{"compound": "fluorinated monoclinic HfO2(-111), with 18.3 F per nm², then modified (O replaced by 2 F: 2.3 per nm²)", "system": "recoil ejection of HfF from the surface, E_recoil = 11.92 eV applied to HfF as a whole along the outward surface normal, 4 Hf-F and 1 Hf-O surface bonds, Hf 2.01 Å below the topmost atom, 1.31 nm² cell, 0 K, single trajectory, desorbing fragment = kicked atoms and any ligands dragged along, minus those lost", "method": "r2SCAN molecular dynamics", "force opposing the fragment's departure at 215.53 fs [eV/Å]": 1.26}
{"compound": "diamond cubic Si", "space_group": "Fd-3m", "system": "nitrogen-sulfur pair (N_Si–S_Si), charge 0, spin 1/2, about C3v symmetry, nucleus: Si with 1 S at 2.31 Å and 3 Si at 2.33 to 2.35 Å, with the most spin, mean of 3 alike", "method": "DD-PBE0 on HSE06 geometries", "remark": "the cell is far too small for this state; sensitive to the k-mesh; the isotropic part lacks core polarization", "²⁹Si isotropic hyperfine coupling constant [MHz]": -15.2, "²⁹Si anisotropic hyperfine parameter b (with A∥ = a + 2b) [MHz]": -5.73}
{"compound": "vapor-phase conversion of RhF6 and AlI3 into RhF5I and AlFI2 by exchange of ligands", "method": "ωB97M-V//ωB97X-D3(BJ)", "remark": "not checked against measurements; spin-contaminated; a ground state's spin is unsure", "ΔH of reaction at 298 K [kJ mol⁻¹]": -229.1, "free enthalpy of reaction ΔrG at 100 °C and 1 bar [kJ mol⁻¹]": -241.0, "free enthalpy of reaction ΔrG at 200 °C and 1 bar [kJ mol⁻¹]": -244.1, "free enthalpy of reaction ΔrG at 300 °C and 1 bar [kJ mol⁻¹]": -247.3, "free enthalpy of reaction ΔrG at 400 °C and 1 bar [kJ mol⁻¹]": -250.4}
{"compound": "gas-phase protolysis Ru(Me-amd)2(CO)2 + CH3CH(CH3)OH → Ru(CH3CH(CH3)O)(Me-amd)(CO)2 + HMe-amd", "system": "HMe-amd: N,N'-dimethylacetamidine, Me-amd: N,N'-dimethylacetamidinate", "method": "PW6B95-D3(BJ)//ωB97X-D3(BJ) (ωB97X-V for some structures)", "remark": "the same calculation in ωB97M-V missed its lab check on transition metals' reaction enthalpies", "ΔH of reaction at 298 K [kJ mol⁻¹]": 107.9}
{"compound": "low-density a-InGaZnO4 (ρ = 5.24 g/cm³)", "system": "O vacancy holding one H (charge 0; as H on metal; the missing O was bonded to 2 In, 1 Ga and 1 Zn; nearest metals Zn at 1.7 Å, Ga at 1.9 Å, In at 2.3 Å, In at 2.6 Å and In at 3.9 Å)", "method": "LAK on r2SCAN geometries", "remark": "not checked against measurements; a learned potential made the glass; this form is never the stable one in HSE06", "overall ESR hyperfine broadening from In, Ga and H nuclei (standard deviation σ) [mT]": 80.9, "rms EPR linewidth ΔB_rms (whole pattern, In, Ga and H hyperfine structure, top-contributing nucleus left out) [mT]": 46.6, "unpaired-spin participation ratio relative to the cell size (about 170 atoms)": 0.046}
{"compound": "gaseous Sb(NMe2)2", "system": "name: bis(dimethylamido)antimony", "method": "G0W0@ωB97X-D3(BJ)//ωB97X-D3(BJ)", "remark": "not checked against measurements", "ionization energy of occupied level 19, counted from the highest, degenerate levels grouped [eV]": 20.5, "ionization energy of occupied level 20, counted from the highest, degenerate levels grouped [eV]": 22.8, "ionization energy of occupied level 21, counted from the highest, degenerate levels grouped [eV]": 27.3}
{"compound": "amorphous In-Ga-Zn oxide (In:Ga:Zn = 2:1:3)", "system": "Zn atom (neighbours O at 1.95, 1.96 and 2.00 Å; H at 1.66 Å; nearest metal Zn at 2.76 Å; 1.66 Å from the defect) at an O vacancy holding one H (charge +1; as H on metal; the missing O was bonded to 1 Ga and 3 Zn; nearest metals Zn at 1.8 Å, Zn at 2.0 Å, Zn at 2.3 Å, Ga at 2.9 Å and Zn at 3.4 Å)", "method": "r2SCAN meta-GGA", "remark": "such values missed their lab check; a learned potential made the glass", "⁶⁷Zn NMR quadrupolar coupling parameter C_Q [MHz]": 9.1, "asymmetry ηQ of the quadrupole coupling tensor": 0.68}
{"compound": "amorphous HfO2 on an amorphous InGa3Zn2O8 substrate", "system": "O atom (bonded to 1 H at 0.97 Å and 1 In at 2.09 Å with an angle of 106°; bonded to the added H; 2.6 Å into the amorphous InGa3Zn2O8 from the interface) at a Ga vacancy with added 3 H (charge 0; 2.5 Å into the amorphous InGa3Zn2O8 from the interface) in a stack", "method": "HSE06 hybrid DFT", "remark": "one small model of the interface", "ground-state intrinsic atomic orbital charge q_IAO of O [e]": -0.80}
{"compound": "gas-phase reaction CoCp(CO)2 + SiH(OSiH3)3 → CoH(CO)2 + Si(OSiH3)3(cyclo[CHCHCHCHCH])", "system": "second reactant: a molecular model of a hydride; surface modeled: silica", "method": "ωB97X-D3(BJ)", "remark": "spin-contaminated", "entropy of activation at 298 K with respect to the free reactants (singlet channel, 1 bar standard state) [J/(mol K)]": -203.9, "vibrational zero-point component of Δ‡H on the singlet PES referenced to the separated reactants [kJ mol⁻¹]": -4.8}
{"compound": "amorphous In-Ga-Zn oxide (In:Ga:Zn = 3:2:1)", "system": "O atom (bonded to 1 In, 1 Ga and 1 Zn at 1.91 to 2.09 Å), defect-free, quenched sample 5", "method": "r2SCAN with semicore states", "remark": "such values missed their lab check; a learned potential made the glass", "¹⁷O QCC (C_Q) [MHz]": 3.57}
{"compound": "amorphous GaZnO_x (Ga/Zn = 2/1)", "system": "O atom (bonded to 2 Ga and 2 Zn; 2.54 Å from the defect) at an O vacancy (charge 0; the missing O was bonded to 2 Ga and 1 Zn; nearest metals Ga at 1.7 Å, Zn at 1.7 Å, Ga at 2.4 Å, Ga at 3.2 Å and Ga at 3.5 Å)", "method": "r2SCAN meta-GGA", "remark": "such values missed their lab check; a learned potential made the glass", "¹⁷O QCC (C_Q) [MHz]": 2.98, "asymmetry ηQ of the quadrupole coupling tensor": 0.62}
{"compound": "ZrO2:Ba,Nb (3.12 and 6.25 cat%, respectively) in the monoclinic P21/c phase", "system": "stress-free, Zr29Nb2BaO64 SQS supercell, one configuration", "method": "r2SCAN meta-GGA", "remark": "not checked against measurements", "energy relative to the polar o-phase (Pca2_1) [meV per formula unit]": -40.5}